{"formula": "[Hf(CH4N2O)(OH)4(H2O)](aq)", "case": "octahedral, singlet, ligand bound by 1 carbonyl O; ligand, in any protonation state: urea", "xc": "B3LYP-D4/C-PCM with no outer waters", "oxygen–hydrogen bond length for the most positive hydrogen [Å]": 0.971, "vibrational zero-point energy [kJ/mol]": 355.6, "CN(Hf)": 6}
{"formula": "[BiCl(H2O)7]²⁺ in aqueous solution", "case": "dodecahedral geometry, singlet state", "xc": "B3LYP-D4/C-PCM with no outer waters", "oxygen–hydrogen bond length for the most positive hydrogen [Å]": 0.972, "vibrational zero-point energy [kJ/mol]": 441.7, "CN(Bi)": 8}
{"formula": "[Bi(HO2)2(H2O2)(OH)](aq)", "case": "distorted seesaw, singlet, ligand bound by 2 O and 1 OH, protonated at O ×3 and coordinated O; ligand, in any protonation state: peroxide", "xc": "B3LYP-D4/C-PCM with no outer waters", "oxygen–hydrogen bond length for the most positive hydrogen [Å]": 0.975, "vibrational zero-point energy [kJ/mol]": 193.5, "CN(Bi)": 4}
{"formula": "[MoOF3(H2O)2](aq)", "case": "distorted octahedron, spin multiplicity 2", "xc": "B3LYP-D4/C-PCM with no outer waters", "oxygen–hydrogen bond length for the most positive hydrogen [Å]": 0.974, "vibrational zero-point energy [kJ/mol]": 152.6, "CN(Mo)": 6}
{"formula": "[Ru(C2H4NO2)(H2O)4]²⁺ in aqueous solution", "case": "octahedral, doublet, ligand bound by 1 amine N and 1 carboxyl O; ligand, in any protonation state: glycinate", "xc": "B3LYP-D4/C-PCM with no outer waters", "oxygen–hydrogen bond length for the most positive hydrogen [Å]": 0.974, "vibrational zero-point energy [kJ/mol]": 459.1, "CN(Ru)": 6}
{"formula": "aqueous [Cr(C4H4O6)(H2O)4]⁺", "case": "octahedral, quartet, ligand bound by 1 alcohol O and 1 carboxyl O, protonated at alcohol O and carboxyl O; ligand, in any protonation state: L-tartrate", "xc": "B3LYP-D4/C-PCM with no outer waters", "oxygen–hydrogen bond length for the most positive hydrogen [Å]": 0.972, "vibrational zero-point energy [kJ/mol]": 510.8, "CN(Cr)": 6}
{"formula": "[Sc(H2PO4)(H2O)5]²⁺ in aqueous solution", "case": "octahedral, singlet, ligand bound by 1 phosphoryl O, protonated at phosphoryl O ×2; ligand, in any protonation state: phosphate", "xc": "B3LYP-D4/C-PCM with no outer waters", "oxygen–hydrogen bond length for the most positive hydrogen [Å]": 0.972, "vibrational zero-point energy [kJ/mol]": 416.3, "CN(Sc)": 6}
{"formula": "[Ti(HPO4)(OH)3(H2O)2]⁻(aq)", "case": "distorted octahedral, singlet, ligand bound by 1 phosphoryl O, protonated at phosphoryl O; ligand, in any protonation state: phosphate", "xc": "B3LYP-D4/C-PCM with no outer waters", "oxygen–hydrogen bond length for the most positive hydrogen [Å]": 0.972, "vibrational zero-point energy [kJ/mol]": 303.9, "CN(Ti)": 6}
{"formula": "[Fe(C3H3O4)(H2O)5]²⁺ in aqueous solution", "case": "octahedral, sextet, ligand bound by 1 carboxyl O, protonated at carboxyl O; ligand, in any protonation state: malonate", "xc": "B3LYP-D4/C-PCM with no outer waters", "oxygen–hydrogen bond length for the most positive hydrogen [Å]": 0.973, "vibrational zero-point energy [kJ/mol]": 502.3, "CN(Fe)": 6}
{"formula": "[Cu(CHN4)(H2O)2](aq)", "case": "T-shaped, singlet, ligand bound by 1 ring N; ligand, in any protonation state: tetrazolate", "xc": "B3LYP-D4/C-PCM with no outer waters", "remark": "a structure keeps a stray imaginary mode", "oxygen–hydrogen bond length for the most positive hydrogen [Å]": 0.972, "vibrational zero-point energy [kJ/mol]": 222.1, "CN(Cu)": 3}
{"formula": "WO2(C6H5O7)(OH)²⁻ (aq)", "case": "distorted octahedral, singlet, ligand bound by 1 alcohol O and 2 carboxyl O, protonated at carboxyl O; ligand, in any protonation state: citrate", "xc": "B3LYP-D4/C-PCM with no outer waters", "oxygen–hydrogen bond length for the most positive hydrogen [Å]": 0.970, "vibrational zero-point energy [kJ/mol]": 361.8, "CN(W)": 6}
{"formula": "[Pd(C2H4NO2)(H2O)2]⁺ in aqueous solution", "case": "square planar, singlet, ligand bound by 1 amine N and 1 carboxyl O; ligand, in any protonation state: glycinate", "xc": "B3LYP-D4/C-PCM with no outer waters", "remark": "a structure keeps a stray imaginary mode", "oxygen–hydrogen bond length for the most positive hydrogen [Å]": 0.974, "vibrational zero-point energy [kJ/mol]": 320.6, "CN(Pd)": 4}
{"formula": "[Ru(C7H4O3)(H2O)4]⁺ in aqueous solution", "case": "octahedral, doublet, ligand bound by 1 carboxyl O and 1 phenolic O; ligand, in any protonation state: salicylate", "xc": "B3LYP-D4/C-PCM with no outer waters", "oxygen–hydrogen bond length for the most positive hydrogen [Å]": 0.973, "vibrational zero-point energy [kJ/mol]": 525.8, "CN(Ru)": 6}
{"formula": "aqueous [Ti(C6H5O7)(OH)(H2O)2]", "case": "distorted octahedral, singlet, ligand bound by 1 alcohol O and 2 carboxyl O, protonated at carboxyl O; ligand, in any protonation state: citrate", "xc": "B3LYP-D4/C-PCM with no outer waters", "oxygen–hydrogen bond length for the most positive hydrogen [Å]": 0.971, "vibrational zero-point energy [kJ/mol]": 475.4, "CN(Ti)": 6}
{"formula": "aqueous [FeF2(H2O)4]", "case": "octahedral, quintet", "xc": "B3LYP-D4/C-PCM with no outer waters", "oxygen–hydrogen bond length for the most positive hydrogen [Å]": 0.971, "vibrational zero-point energy [kJ/mol]": 256.4, "CN(Fe)": 6}
{"formula": "[Sr(C2H6O7P2)(H2O)5](aq)", "case": "square antiprismatic, singlet, ligand bound by 1 alcohol OH and 2 phosphoryl O, protonated at coordinated alcohol O and phosphoryl O ×2; ligand, in any protonation state: 1-hydroxyethane-1,1-diphosphonate", "xc": "B3LYP-D4/C-PCM with no outer waters", "oxygen–hydrogen bond length for the most positive hydrogen [Å]": 0.972, "vibrational zero-point energy [kJ/mol]": 587.1, "CN(Sr)": 8}
{"formula": "[ZnF2(OH)(H2O)]⁻(aq)", "case": "singlet tetrahedral complex", "xc": "B3LYP-D4/C-PCM with no outer waters", "oxygen–hydrogen bond length for the most positive hydrogen [Å]": 0.972, "vibrational zero-point energy [kJ/mol]": 101.6, "CN(Zn)": 4}
{"formula": "[La(NH3)(H2O)7]³⁺(aq)", "case": "square antiprismatic, spin multiplicity 1", "xc": "B3LYP-D4/C-PCM with no outer waters", "oxygen–hydrogen bond length for the most positive hydrogen [Å]": 0.970, "vibrational zero-point energy [kJ/mol]": 527.0, "CN(La)": 8}
{"formula": "[HfF5(H2O)2]⁻(aq)", "case": "pentagonal bipyramidal, S = 0", "xc": "B3LYP-D4/C-PCM with no outer waters", "oxygen–hydrogen bond length for the most positive hydrogen [Å]": 0.970, "vibrational zero-point energy [kJ/mol]": 150.5, "CN(Hf)": 7}
{"formula": "aqueous [VO2(C2H3O2)(OH)]⁻", "case": "tetrahedral, singlet, ligand bound by 1 carboxyl O; ligand, in any protonation state: acetate", "xc": "B3LYP-D4/C-PCM with no outer waters", "oxygen–hydrogen bond length for the most positive hydrogen [Å]": 0.972, "vibrational zero-point energy [kJ/mol]": 182.8, "CN(V)": 4}
{"formula": "[In(OH)(H2O)5]²⁺ in aqueous solution", "case": "octahedrally coordinated, singlet spin state", "xc": "B3LYP-D4/C-PCM with no outer waters", "oxygen–hydrogen bond length for the most positive hydrogen [Å]": 0.973, "vibrational zero-point energy [kJ/mol]": 356.5, "CN(In)": 6}
{"formula": "[Ti(C3H6NO2)(OH)3(H2O)](aq)", "case": "distorted octahedral, singlet, ligand bound by 1 amine N and 1 carboxyl O; ligand, in any protonation state: L-alaninate", "xc": "B3LYP-D4/C-PCM with no outer waters", "oxygen–hydrogen bond length for the most positive hydrogen [Å]": 0.971, "vibrational zero-point energy [kJ/mol]": 421.6, "CN(Ti)": 6}
{"formula": "aqueous [Ga(C4H5NO4)(H2O)3]⁺", "case": "octahedral, singlet, ligand bound by 1 amine N and 2 carboxyl O; ligand, in any protonation state: iminodiacetate", "xc": "B3LYP-D4/C-PCM with no outer waters", "oxygen–hydrogen bond length for the most positive hydrogen [Å]": 0.974, "vibrational zero-point energy [kJ/mol]": 468.2, "CN(Ga)": 6}
{"formula": "[VO(H3SiO4)(OH)2](aq)", "case": "tetrahedral, singlet, ligand bound by 1 O, protonated at O ×3; ligand, in any protonation state: silicate", "xc": "B3LYP-D4/C-PCM with no outer waters", "oxygen–hydrogen bond length for the most positive hydrogen [Å]": 0.974, "vibrational zero-point energy [kJ/mol]": 201.6, "CN(V)": 4}
{"formula": "[Co(HO2)(OH)(H2O)4](aq)", "case": "octahedral, quartet, ligand bound by 1 O, protonated at O; ligand, in any protonation state: peroxide", "xc": "B3LYP-D4/C-PCM with no outer waters", "oxygen–hydrogen bond length for the most positive hydrogen [Å]": 0.971, "vibrational zero-point energy [kJ/mol]": 330.3, "CN(Co)": 6}
{"formula": "[NbO(C2O4)(OH)(H2O)2](aq)", "case": "distorted octahedral, singlet, ligand bound by 2 carboxyl O; ligand, in any protonation state: oxalate", "xc": "B3LYP-D4/C-PCM with no outer waters", "oxygen–hydrogen bond length for the most positive hydrogen [Å]": 0.973, "vibrational zero-point energy [kJ/mol]": 239.5, "CN(Nb)": 6}
{"formula": "[In(NH2OH)3(H2O)3]³⁺(aq)", "case": "octahedral, singlet, ligand bound by 3 O on N, protonated at amine N ×3; ligand, in any protonation state: hydroxylamine", "xc": "B3LYP-D4/C-PCM with no outer waters", "oxygen–hydrogen bond length for the most positive hydrogen [Å]": 0.974, "vibrational zero-point energy [kJ/mol]": 543.5, "CN(In)": 6}
{"formula": "[Ni(H3SiO4)(H2O)5]⁺ in aqueous solution", "case": "octahedral, triplet, ligand bound by 1 O, protonated at O ×3; ligand, in any protonation state: silicate", "xc": "B3LYP-D4/C-PCM with no outer waters", "oxygen–hydrogen bond length for the most positive hydrogen [Å]": 0.971, "vibrational zero-point energy [kJ/mol]": 450.8, "CN(Ni)": 6}
{"formula": "aqueous [IrCl5(H2O)]²⁻", "case": "octahedral, singlet", "xc": "B3LYP-D4/C-PCM with no outer waters", "oxygen–hydrogen bond length for the most positive hydrogen [Å]": 0.976, "vibrational zero-point energy [kJ/mol]": 81.5, "CN(Ir)": 6}
{"formula": "aqueous C4H8NO4⁺", "case": "singlet, protonated at amine N and carboxyl O ×2; ligand, in any protonation state: L-aspartate", "xc": "B3LYP-D4/C-PCM with no outer waters", "oxygen–hydrogen bond length for the most positive hydrogen [Å]": 0.977, "vibrational zero-point energy [kJ/mol]": 359.2}
{"formula": "[RuF6(H2O)](aq)", "case": "pentagonal bipyramidal, triplet", "xc": "B3LYP-D4/C-PCM with no outer waters", "oxygen–hydrogen bond length for the most positive hydrogen [Å]": 0.982, "vibrational zero-point energy [kJ/mol]": 104.2, "CN(Ru)": 7}
{"formula": "aqueous [Pb(NH3)4(H2O)]²⁺", "case": "roughly square pyramidal, singlet", "xc": "B3LYP-D4/C-PCM with no outer waters", "oxygen–hydrogen bond length for the most positive hydrogen [Å]": 0.970, "vibrational zero-point energy [kJ/mol]": 450.0, "CN(Pb)": 5}